## W2Si3 (I4/mmm, no. 139)
PBEsol results
volume: 14 Å^3/atom